{"formula": "an O vacancy with added 2 H near the interface of Hf0.5Zr0.5O2/SiO2 on Si(001)", "case": "0.1 Å into the amorphous Hf0.5Zr0.5O2 from interface 2, the first interface of SiO2 with Hf0.5Zr0.5O2", "xc": "HSE06", "remark": "one site in one model; its depth differs with its charge; this method missed its lab check", "Fermi contact coupling of 29Si at the atom carrying the most spin, charge state +1 [MHz]": -783.4}
{"formula": "gas-phase dissociative ionization e⁻ + MoCl3(OEt) → MoCl3⁺ + OEt + 2 e⁻", "xc": "CCSD(T)//ωB97X-D3(BJ)", "remark": "not checked against measurements; a structure keeps a stray imaginary mode", "0 K thermochemical limit for the reaction [eV]": 12.37}
{"formula": "interstitial N near the interface of SiO2 on Si3N4", "case": "1.2 Å into the amorphous SiO2 from interface 1, bonded to 1 N at charge +3, bonded to 3 Si at charge -3, Fermi level at the VBM of amorphous Si3N4, against N2 molecules", "xc": "HISS", "remark": "one site in one model; includes a wider rearrangement of the stack; the defect moves or rebonds away from this site; not converged with the cell's size; not checked against measurements", "formation energy for a defect charge of -3 [eV]": 11.47}
{"formula": "BaTiO3-based perovskite alloy with 4 Sr on the Ba sublattice and 4 Zr on the Ti sublattice per 8 formula units", "case": "one quasi-random cell, stress-free, space group P1, pseudocubic axes a ≤ b ≤ c, single domain at 0 K and fixed strain", "xc": "PBEsol", "remark": "the same calculation in r2SCAN+rVV10 missed its lab check; the cell is polar, so this may be a frozen ferroelectric's response", "mean static dielectric constant ε0": 69.2, "zero-frequency relative permittivity along a": 74.1, "static κ along the b axis": 73.8, "static permittivity parallel to the c axis": 59.8}
{"formula": "third saddle point along the aqueous acidic hydrolysis path of the Si-N bond of SiF3-N(SiH3)2 (cluster model for silicon nitride) with H3O⁺", "case": "4 further explicit waters, etchant at 1 mol/L, associative path; at this point: Si-N breaks", "xc": "B3LYP-D4/C-PCM", "r(Si–N_leaving) [Å]": 2.596, "magnitude of the imaginary frequency ν‡ [cm⁻¹]": 97}
{"formula": "YAG (Y3Al5O12)", "sg": "Ia-3d", "case": "Au on Y's site", "xc": "DD-RSH-CAM", "remark": "spin-orbit coupling matters here, and is left out; less sure for a partly filled d or f shell; the carriers may be the host's own; a charge may not be stable; the host's gap may be too wide", "charge-state transition level (+2/+1) referenced to the VBM [eV]": 1.74, "charge-state transition level (+2/+1) under the CBM [eV]": 6.34}
{"formula": "α-cristobalite SiO2(101) slab with single (Q3) silanols at a coverage of 4.9 nm⁻²", "case": "C atom (in a molecule with no bond to the surface; bonded to 3 H and C; one of 3 alike) of intact adsorbed tBuOH, coverage 0.61 per nm²", "xc": "PBEsol ΔSCF on r2SCAN+rVV10 geometries", "remark": "not checked against measurements", "core-level C 1s binding-energy shift (relative to C bonded to 3 H and C in gaseous tBuOH) [eV]": 0.11}
{"formula": "Si-Si scission by NH2O⁻(aq) (Si model cluster: SiH(SiH3)F-SiH3)", "case": "3 further explicit waters, etchant at 1 mol/L, associative path", "xc": "PBE0-D3(BJ)/SMD//B3LYP-D4", "remark": "this method missed its lab check; no saddle was found, so a constrained structure stands in for it", "Gibbs free energy of the first transition state (Si-O bond formation) relative to the separated reactants at 25 °C [kJ/mol]": 29.8, "ΔG(TS2, Si–Si cleavage) vs. separated reactants at 25 °C [kJ/mol]": 22.9}
{"formula": "orthorhombic TiSi (titanium silicide)", "sg": "Pnma, No. 62", "case": "cleavage along the (101) plane, FeB-type structure, axes b < c < a, cut between atomic planes 0.38 Å apart, with Ti outermost on both sides", "xc": "r²SCAN", "remark": "r2SCAN probably overstates the clean faces' magnetism", "maximum local magnetic moment at a rigid opening of 1.4 Å [Bohr magnetons]": 0.68, "maximum local magnetic moment at a rigid opening of 1.9 Å [Bohr magnetons]": 0.99, "maximum local magnetic moment at a rigid opening of 2.6 Å [Bohr magnetons]": 1.06, "maximum local magnetic moment at a rigid opening of 3.6 Å [Bohr magnetons]": 1.08, "maximum local magnetic moment at large rigid separation [Bohr magnetons]": 1.08}
{"formula": "CaMgSi2O6 (amorphous)", "case": "reaction Ca-O + H2 → Ca-H + H-O of one molecule with one Ca-O bond, at one 2.33 Å bond picked as typical, with the attacked Ca bonded to 8 O, and the leaving O to 1 Si, 1 Mg and 2 Ca at angles of 84°, 91° and 140° to the bond", "xc": "r2SCAN+rVV10", "remark": "a learned potential made the glass; other bonds change too", "zero-point vibrational energy correction to the reaction energy (isolated molecule and bare glass as reactants) [eV]": 0.22}
{"formula": "NbC", "sg": "Fm-3m", "case": "B trapped at a vacancy of Nb", "xc": "r2SCAN+rVV10 on rescaled r2SCAN geometries", "remark": "not checked against measurements", "log₁₀ cv for 50% B trapping at 100 °C (cv in vacancies per host atom)": -45.5, "log₁₀ cv for 50% B trapping at 400 °C (cv in vacancies per host atom)": -25.4, "log₁₀ cv for 50% B trapping at 800 °C (cv in vacancies per host atom)": -16.1}
{"formula": "Mo(110)/w-Al0.67Sc0.33N(0001)/Mo(110) capacitor in short circuit", "case": "8 cation planes thick, ordered alloy with zigzag chains of the rarer cation, bcc Mo strained to fit the film, single domain, with Ti in place of the metal of the electrode's first plane at its top interface, polarized away from the top interface", "xc": "r2SCAN+rVV10", "remark": "not checked against measurements", "out-of-plane polarisation at the film centre normalised to the bulk value [%]": 105}
{"formula": "tetragonal intermetallic CuAl2", "sg": "I4/mcm, No. 140", "case": "C16 structure, in shear on (011) along [11-1], other stresses relaxed", "xc": "RPBE", "true stress in shear at 21% strain [GPa]": 6.96, "true stress in shear at 22.9% strain [GPa]": 7.09, "true stress in shear at 24.5% strain [GPa]": 7.02, "true stress in shear at 25.4% strain [GPa]": 6.81, "true stress in shear at 26.2% strain [GPa]": 6.51, "true stress in shear at 28% strain [GPa]": 5.67}
{"formula": "loss of one H atom from adsorbed H2O to the Ir(111) surface, leaving OH* and H*, at a CO precoverage of 7.8 per nm²", "case": "1.03 nm² cell", "xc": "harmonic transition-state theory on RPBE//rev-vdW-DF2", "remark": "the layer rearranges into a higher form than its reference, and a lower one may exist", "log10 of the reverse rate coefficient in s⁻¹ per surface site at 300 °C, for unit coverages of the reacting species": 9.0, "log₁₀ of the reaction probability per gas-surface collision at 300 °C, without blocking by the layer": -14.7}
{"formula": "rhombohedral AlLaO3", "sg": "R-3c, No. 167", "case": "(H(i)–N(O)) defect complex, in its lowest form at each charge", "xc": "HSE06", "remark": "rough, as the host's stress is far from linear; the pair may not be bound; it may have changed its form; not checked against measurements", "ε(0/-2) − E_VBM for the lowest-energy orientation under [100] uniaxial stress at +1% strain [eV]": 5.096}
{"formula": "monoclinic O2Zr", "sg": "P21/c, No. 14", "case": "(N(O)–Hf(Zr)) defect complex, charge +2, spin 1/2, on the O site with 3 Zr at a mean 2.09 Å, about C1 symmetry, nucleus: Hf with 6 O at 2.06 to 2.25 Å and 1 N at 2.24 Å, part of the defect, 2.24 Å from the atom with the most spin", "xc": "r2SCAN on HSE06 geometries", "local spin population from Voronoi analysis [electrons]": -0.006}
{"formula": "near-interface V_Ge at pseudomorphic Ge on the (001) face of Si", "case": "2.2 Å into the Ge from interface 1, at a site bonded to 4 Ge", "xc": "TASK", "remark": "one site in one model; shallow levels aren't counted", "equilibrium trap charge state with EF at Ev of Ge [e]": -1, "thermodynamically stable charge state for EF at the Ge CBM [e]": -2}
{"formula": "rhombohedral ZnInGaO4 (zinc indium gallium oxide)", "sg": "R3m, No. 160", "case": "point defect Sr(Zn), ordered model, neutral", "xc": "PBEsol", "remark": "its small supercell probably lowers the symmetry", "minimum principal value of the onsite force-constant tensor Φii of the strontium atom [eV/Å²]": 10.7, "on-site force constant of Sr along the intermediate principal axis [eV/Å²]": 10.8, "largest eigenvalue of the on-site force-constant matrix of Sr [eV/Å²]": 16.7}
{"formula": "antipolar orthorhombic (Pbca) Hf0.5Zr0.5O2 with Eu on 12.5% of the cation sites and compensating vacancies on 3.12% of the O sites", "case": "stress-free, one quasi-random Hf14Zr14Eu4O62 cell", "xc": "LDA", "remark": "not checked against measurements", "ΔE relative to the polar Pca2_1 phase [meV per formula unit]": -1.0}
{"formula": "a-InZnO (In:Zn = 1:5)", "case": "O atom (bonded to 2 In and 2 Zn at 2.06 to 2.22 Å), defect-free, quenched sample 5", "xc": "HSE06 on r2SCAN geometries", "remark": "such values missed their lab check; a learned potential made the glass", "¹⁷O quadrupole coupling constant (C_Q) [MHz]": 3.93}
{"formula": "hydroxylated (001) surface of anatase TiO2 with 4.7 terminal OH groups per nm²", "case": "surface Ti atom (bonded to 5 O, and to O of the adsorbate; 1.5 Å below the adsorbate-free surface's top heavy atom) beside the adsorbed product of the step O-Ti(OEt)3* + H2O → O-Ti(OH)(OEt)2* + EtOH (earlier: Ti(OEt)4 monomer binds at O-H and loses OEt as EtOH), coverage 0.78 per nm²", "xc": "r2SCAN on r2SCAN+rVV10 geometries", "remark": "the real surface's full reconstruction is left out; the product may have lower forms", "atoms-in-molecules (AIM) charge on Ti in the ground state [e]": 2.33, "QTAIM charge of Ti in the presence of the core hole, including the hole's charge [e]": 2.11}
{"formula": "reaction CH4* → CH3* + H* on Si-terminated C54-TiSi2(111) precovered with 10.3 CH3 per nm²", "case": "1.36 nm² cell", "xc": "harmonic transition-state theory on optB88-vdW//rev-vdW-DF2", "remark": "the same calculation in rev-vdW-DF2 missed its lab check on clean surfaces' barriers; the layer has a lower arrangement that the search missed; the barrier may be too high, as the path starts above the reactants' lowest state; the surface itself rearranges; counts from the reactant's rearranged layer; the top may be too high, as its layer is in a higher form than the reactant's; may include a further rebuilding of the surface", "log₁₀ of the reaction probability per gas-surface collision at 300 °C, without blocking by the layer": -27.9}
{"formula": "the aqueous oxidation of the Si-H bond of SiH3-H by H2O2 with HF", "case": "3 further explicit waters, etchant at 1 mol/L, its parts already together, one-step oxidation", "xc": "ωB97M-V/SMD//B3LYP-D4", "remark": "this method missed its lab check", "gas-phase electronic energy component of the Gibbs free energy of activation at 25 °C [kJ/mol]": 124.1, "contribution of implicit solvation to the free energy of activation at 25 °C [kJ/mol]": -25.6, "zero-point energy contribution to the Gibbs free energy of activation at 25 °C [kJ/mol]": 1.0, "ΔH‡_thermal (25 °C, excl. ZPE) [kJ/mol]": -1.3, "entropic contribution (−TΔS‡) to the Gibbs free energy of activation at 25 °C [kJ/mol]": 41.5}
{"formula": "CH2NH* → CH2* + NH* on Al-terminated NiAl(100)", "xc": "RPBE//rev-vdW-DF2", "remark": "not checked against measurements", "reaction energy relative to isolated adsorbed species, without coadsorbate interactions [eV]": -0.44}